Simulation summary

Compound & System & Functional & Remark & Result \\
\hline
amorphous In-Ga mixed oxide with a molar In-to-Ga ratio of 1:2 & O atom (bonded to 2 In and 1 Ga; to 3 In and 1 Ga without the defect; 2.20 Å from the defect) at an O vacancy (charge +2; the missing O was bonded to 1 In and 2 Ga; nearest metals Ga at 2.4 Å, In at 2.5 Å, Ga at 2.5 Å, In at 3.1 Å and Ga at 3.6 Å) & r2SCAN & such values missed their lab check; a learned potential made the glass; includes a lasting rearrangement of the glass & quadrupole coupling C_Q of ¹⁷O 5.57 MHz; field-gradient asymmetry η 0.17 \\
amorphous In-Ga-Zn oxide (In:Ga:Zn = 3:2:1) & O atom (bonded to 2 In, 1 Ga and 1 Zn; 2.90 Å from the defect) at interstitial H (charge +1; as a hydroxyl; nearest metals In at 2.5 Å, Zn at 2.5 Å, Zn at 2.8 Å, In at 2.9 Å and In at 3.0 Å) & HSE06 on r2SCAN geometries & such values missed their lab check; a learned potential made the glass & quadrupole coupling C_Q of ¹⁷O -2.18 MHz \\